Calculated properties

polar orthorhombic ZrO2 (space group Pca2_1) with 6.25% of the cations replaced by Sr and 12.5% by Nb, unstressed, one Zr26Nb4Sr2O64 SQS, +P to −P along the lowest unconstrained path located, 32 f.u. switched
functional: PBEsol
remark: not checked against measurements
switching barrier: 13.5 meV per formula unit

polar orthorhombic Hf0.5Zr0.5O2 (space group Pca2_1) with 6.25% of the cations replaced by Y and 3.12% by W, at zero stress, one Zr15Hf14Y2WO64 SQS realization, spatially uniform switching, roles of polar and spacer layers exchanged
functional: r2SCAN
remark: not checked against measurements
switching barrier: 42.5 meV per formula unit
energy of the reversed state relative to the start, with the dopants left in place: 0.7 meV per formula unit
spontaneous polarization (half the charge switched along c): 50.7 μC/cm²